{"compound": "ordered Hf₀.₂₅Ti₀.₇₅S₂", "space_group": "#166", "method": "PET-OMAD-S (machine-learned potential)", "remark": "doubtful: the cell and its end members may not have kept one structure", "alloy formation enthalpy from the Fd3̄m parent compounds TiS₂ and HfS₂ [meV atom⁻¹]": 10.39}